First-principles data

optB88-vdW//rev-vdW-DF2 gives atomic Si on CO-precovered Rh(111) (7.9 CO/nm²) (1.01 nm² cell) (remark: the same calculation in rev-vdW-DF2 missed its lab check on clean surfaces) an energy of formation from SiH4(g) and H2(g) of -0.89 eV and a change in adsorption energy relative to the clean surface (positive = weaker binding) of 0.49 eV.
r2SCAN with semicore states predicts that an O atom (bonded to 2 In and 2 Zn at 1.96 to 2.21 Å) in amorphous InGaZnO4 of low density (5.24 g/cm³) (defect-free, quenched sample 2) (remark: such values missed their lab check; a learned potential made the glass) has an electric quadrupole coupling constant C_Q of the O-17 nucleus of -1.82 MHz.
PBE0-D3(BJ)/SMD//B3LYP-D4 gives the Ge–Si bond-breaking step in the wet etching of SiGe (modeled by the GeH2(SiH3)-SiH3 cluster) by aqueous HF with acetic acid (3 further explicit waters, etchant at 1 mol/L, its parts already together, direct path with no adduct) (remark: this method missed its lab check) a ΔG(separated reactants → reactant complex) at 25 °C of 26.8 kJ/mol, a free energy of activation for Ge–F bond formation with Ge–Si bond cleavage and 4 hydrogen transfers at 25 °C, measured from the isolated reactants of 167.2 kJ/mol and a relative Gibbs energy of the post-reaction complex (25 °C, separated reactants as zero) of 38.9 kJ/mol.
ωB97M-V/C-PCM//B3LYP-D4 predicts that the bond-cleaving attack of HF, accompanied by HCl, on the Si–N bond of the Si3N4 cluster model Si(NHSiH3)2F-NHSiH3 in water (3 further explicit waters, etchant at 1 mol/L, its parts already together, associative path) (remark: this method missed its lab check; in ωB97M-V/SMD it lies below a neighboring minimum, so is no barrier from that side) has a ΔG(TS4) vs. separated reactants (H transfer, 25 °C) of -36.0 kJ/mol.